{"formula": "ordered Ge0.3Si0.7", "sg": "Imm2", "case": "(001)-plane biaxial strain: -1.5%", "xc": "r²SCAN", "lattice constant a [Å]": 3.838, "lattice parameter b [Å]": 19.16, "cell parameter along the c axis [Å]": 5.559, "theoretical density [g/cc]": 3.368, "average nearest-neighbor distance [Å]": 2.350, "minimum first-shell coordination distance d_min of Ge [Å]": 2.379}
{"formula": "Ni2GaBi", "sg": "Pmn21", "case": "-1.6% biaxial strain in the (001) plane", "xc": "GGA-PBE", "largest Ni–ligand distance in the first coordination shell [Å]": 3.033, "εzz (z normal to the (001) plane) [%]": 2.376}
{"formula": "CdIn2Se4 (cadmium indium selenide)", "sg": "I-42m", "case": "(001)-plane biaxial strain: -2.4%", "xc": "GGA-PBEsol", "E_strained − E_unstrained [meV atom⁻¹]": 6.008, "⟨σ∥⟩ (tension positive) [GPa]": -1.443}
{"formula": "hcp Ru", "sg": "P63/mmc", "case": "+3.38% shear strain between [0001] and [1-100]", "xc": "r2SCAN+D3(BJ)", "lowest ω_opt(Γ) (< 0 if imaginary) [1/cm]": 197.2}
{"formula": "AsSbSTe2", "sg": "R3m", "case": "at p = 4 GPa", "xc": "GW (G0W0 from PBE)", "remark": "doubtful: the step to a band edge, which was taken from another method's bands, may not hold here", "calculated bandgap energy [eV]": 0.18}
{"formula": "Au9InSnSb", "sg": "P4mm", "xc": "MACE-MPA-0 (machine-learned potential)", "volume per atom [Å3/atom]": 19.6}
{"formula": "Ga3ScAl2N6 (gallium scandium aluminum nitride)", "sg": "P31m", "case": "(0001)-plane biaxial strain: +0.5%", "xc": "PET-OMat-S (machine-learned potential)", "volume per atom [Å3/atom]": 11.9}
{"formula": "MgZn2Te3 (magnesium zinc telluride)", "sg": "P3m1", "xc": "GGA-PBE", "volume per atom [Å3/atom]": 31.0}